Simulation summary

formula & symmetry & case & functional & remark & result & measured \\
\hline
LaHfSbO₆ & P312 & - & LAK & - & formation energy -3.13 eV/atom & - \\
TiV₃W₈ & P4̄m2 & - & r²SCAN & - & formation energy 0.32 eV/atom & - \\
AgCO₃ & R3̄c & - & MACE-MPA-0 (machine-learned potential) & - & formation energy -1.00 eV/atom & - \\
C₁₀H₁₄MgN₄O₈ & P1̄ & (001) biaxial strain, ε = -1.5% & SevenNet-l3i5+D3(BJ) (machine-learned potential) & - & ΔE vs. the undeformed cell 0.357 meV per atom; avg. in-plane stress (+ = tension) -0.407 GPa & - \\
HgIn₂PbI₃Cl & P1 & 42% unlike-species pairs, Cm ordering & MACE-MPA-0 (machine-learned potential) & - & volume per atom 38.7 Å3/atom & - \\
NbFe₃Te₄ & P4̄3m & - & PET-OMat-S (machine-learned potential) & - & compression modulus 24 GPa & - \\
ordered Ge₀.₁₂₅Si₀.₈₇₅ & Cm & (010) biaxial strain, ε = -1.6% & MACE-MPA-0 (machine-learned potential) & - & ΔE vs. the undeformed cell 6.018 meV per atom; avg. in-plane stress (+ = tension) -2.937 GPa & - \\
MgHgZn₂Te₂Se₂ & P1 & - & HSE06 & - & calculated minimum direct band gap 1.691 eV; m_h* (harmonic average over directions) 0.300 m0 & - \\
TiNi₅ & Cmmm & (001) biaxial strain, ε = -0.75% & r²SCAN & - & electronic density of states near the Fermi level (within about 0.2 eV) 1.004 states/eV per atom; ΔE vs. the undeformed cell 0.971 meV per atom; avg. in-plane stress (+ = tension) -1.959 GPa & - \\
ZnPbO₃ & R32 & - & r²SCAN & - & calculated minimum direct band gap 0.200 eV & - \\
Pb2RuTaO6 & P4/mmm & -2% biaxial strain in the (110) plane & r²SCAN & - & net magnetization 0.10 μB per atom & - \\
perovskite KNiF₃ & Pm3̄m & - & LAK & - & largest atomic spin magnetic moment 1.727 μB & ordered moment 2.2 μB (cubic, for Ni, 4.2 K) \\
Hf₂SnV₂Se₁₀ & P3̄m1 & - & LDA & - & formation energy -0.81 eV/atom & - \\
Sc₂TiInO₆ & R3 & pressure: 6 GPa & PBEsol & - & electronic density of states near the Fermi level (within about 0.2 eV) 0.406 states/eV per atom; spin polarization near E_F 76.15 %; largest atomic spin magnetic moment 0.650 μB & - \\
RuCuZn₂ & R3̄m & - & PBEsol & - & formation energy 0.02 eV/atom & - \\
TiPt2Al & P4/mmm & - & HSE06 & without LO-TO splitting & highest phonon wavenumber at q = 0 (without LO–TO splitting) 364 cm⁻¹ & - \\
InSiP & R3m & - & r²SCAN & - & polycrystalline shear wave velocity 3.236 km s⁻¹; Debye temperature Θ_D from the average sound velocity 372.6 K & - \\
Sc5AsSe4 & Immm & - & HSE03 & - & calculated band gap 0.00 eV & - \\
paraelectric BaAl₂O₄ & - & under uniaxial strain of -1.2% in the [0001] direction & AK13 & doubtful & m_h* (harmonic average over directions) 3.288 m0 & - \\
Cs₂InH₅ & P4/mmm & under uniaxial strain of -1% in the [110] direction & HSE06 & - & average transverse strain 0.301 % & - \\
Os₃Si & Fm3̄m & - & rVV10 & - & volume per atom 14.6 Å3/atom & - \\
RuCu2Al3 & P-3m1 & - & LDA (VWN) & - & electronic density of states near the Fermi level (within about 0.2 eV) 0.309 states/eV per atom & - \\
Pt2Pb5 & R-3m & - & PBEsol & - & electronic density of states near the Fermi level (within about 0.2 eV) 0.499 states/eV per atom; arithmetic mean of the Voigt and Reuss shear moduli 17.17 GPa; modulus of elasticity (Hill average) 47.62 GPa; C11 95.48 GPa; C12 59.74 GPa; C13 61.29 GPa & - \\
PdBr₂ & Pa3̄ & - & LDA & - & electronic density of states near the Fermi level (within about 0.4 eV) 0.603 states/eV per atom & - \\